First-principles data

compound  symmetry  case  method  remark  result
PCl3 adsorbed on hydroxylated monoclinic HfO2(-111), with 2.3 terminal OH and 2.3 bridging OH per nm²  -  coverage 0.76 per nm², intact  ωB97M-V//r2SCAN+rVV10  not checked against measurements; at best metastable, as a reacted form is lower in r2SCAN+rVV10  adsorption energy (negative if bound) -0.94 eV
RhSi  Pnma  v<sub>Rh</sub> defect  r2SCAN + transition-state theory with r2SCAN vibrations  this method missed its lab check on diffusion in compounds; a lower path may exist  log10 of the defect's own diffusion coefficient in cm²/s at 300 °C (along b) -25.0